First-principles data

## α-quartz SiO2, C_Si–H_i pair, charge +1, atom: C with 3 O at 1.28 to 1.29 Å, part of the defect
PBEsol ΔSCF on r²SCAN geometries results
remark: such values missed their lab check; less sure, as charge may have moved towards the hole
core-level C 1s binding-energy shift (relative to C on Si's site at charge 0): 0.91 eV